## HfIr3 (Pm-3m)
LAK results
remark: not checked against measurements
ρ₀λ product (constant mean free path approximation): 8.86 ×10⁻¹⁶ Ω m²

## freestanding (111)-oriented Hf₀.₅Zr₀.₅O₂ thin film 5 cation layers thick, cut from the ferroelectric orthorhombic Pca2_1 phase, polar axis c, Hf and Zr in alternate planes, with 1 × (O²⁻ added on the positive face and O²⁻ taken off on the negative face) per 45 Å² cell
r2SCAN+rVV10 results
remark: not checked against measurements; it may have no barrier to the lower form; only metastable
polar displacement at the film center normalized to the bulk value (along the bulk polar direction): 127 %
magnitude of the cation off-centring relative to the anions, parallel to the surface, at the centre of the film: 0.251 angstrom
cation off-centering with respect to the anion sublattice in the middle of the film, toward the positive face: 0.285 angstrom

## Rh2As (Fm-3m)
r2SCAN+SOC results
remark: not checked against measurements
λ_ep: 0.164
transport lambda from the Eliashberg transport spectral function, 2∫α²_trF(ω)/ω dω: 0.163
logarithmically averaged phonon energy ħω_log: 16.8 meV

## surface reaction cyclo[CH₂CH₂CH₂CH₂CH](ads) → cyclo[CH₂CH₂CH₂CHCH](ads) + H(ads) on MnP-type RhSi(011) (Si termination, b < a < c setting)
harmonic transition-state theory on optB88-vdW//rev-vdW-DF2 results
remark: the same calculation in rev-vdW-DF2 missed its lab check on barriers
decadic logarithm of the forward rate coefficient in s⁻¹ at 200 °C: 1.2
decadic logarithm of the forward rate coefficient in s⁻¹ at 300 °C: 3.3
decadic logarithm of the forward rate coefficient in s⁻¹ at 400 °C: 4.8
300 °C reverse rate constant per site at unit coverages, log10(k/s⁻¹): 7.3

## gas-phase ion-pair formation e⁻ + Ir(MeCp)(chd) → Ir(chd)⁺ + MeCp⁻ + e⁻, chd: 1,3-cyclohexadiene
ωB97M-V//ωB97X-D3(BJ) results
remark: not checked against measurements
thermodynamic threshold energy at 0 K: 9.94 eV

## a shorted capacitor of polar (Pca21) Hf0.5Zr0.5O2 (001) between W(110) electrodes, 8 cation planes thick, ordered alloy, bcc W strained to fit the film, abrupt single-domain model, polarization counted from cubic fluorite, with 1/2 O added and 1/2 H added for each outermost cation at its top interface, polarized toward the top interface
PBEsol with a finer k-mesh on r2SCAN+rVV10 geometries results
remark: not checked against measurements; includes any change in the interface's reconstruction
energy change from the stoichiometric interface (relative to O2 and H2 at 0 K, uncorrected): -4.33 eV per OH added

## gaseous tBu-dad, name: 1,4-di-tert-butyl-1,4-diazabutadiene
ωB97X-D3(BJ) results
Hirshfeld group charge of each CH₃: 0.02 e
Hirshfeld charge on each C atom that bears no H: 0.03 e
Hirshfeld atomic charge of each N: -0.17 e
Hirshfeld group charge of each CH: 0.09 e

## gas-phase dissociative electron attachment e⁻ + SnH(OMe)2 → SnH(OMe)⁻ + OCH3
B2GP-PLYP-D3(BJ)//ωB97X-D3(BJ) results
remark: not checked against measurements
thermodynamic threshold energy at 0 K: 0.91 eV